Computed values

Q: What does PBEsol (partly with r2SCAN force constants) + T-matrix and Boltzmann transport give for Br on Ge's site in diamond-cubic Ge [Fd-3m] (charge +1, no free-carrier scattering, 1e20 defects/cm³) (remark: the same calculation in r2SCAN missed its lab check on dopants that give free carriers; rough, as its electronic state depends on the k-points; the host's gap nearly or wholly closes in this functional)?
A: The average inverse relaxation time for phonon-defect scattering at 0.5 THz (force-constant change ΔK only) is 0.21 ns⁻¹, the average inverse relaxation time for phonon-defect scattering at 1 THz (force-constant change ΔK only) is 6.0 ns⁻¹, the average inverse relaxation time for phonon-defect scattering at 1.5 THz (force-constant change ΔK only) is 130 ns⁻¹, the average inverse relaxation time for phonon-defect scattering at 2 THz (force-constant change ΔK only) is 81 ns⁻¹, the average inverse relaxation time for phonon-defect scattering at 3 THz (force-constant change ΔK only) is 78 ns⁻¹ and the average inverse relaxation time for phonon-defect scattering at 4 THz (force-constant change ΔK only) is 91 ns⁻¹.

Task: estimate the LAK on r2SCAN geometries result for an In atom (bonded to 5 O at 2.09 to 2.31 Å) in amorphous indium gallium zinc oxide with an atomic ratio of In:Ga:Zn = 5:1:6 (sample 2, generated by quenching, no defect introduced) (remark: such values missed their lab check, which had only other elements; a learned potential made the glass).
Answer: nuclear quadrupole interaction constant C_Q(¹¹⁵In) 329 MHz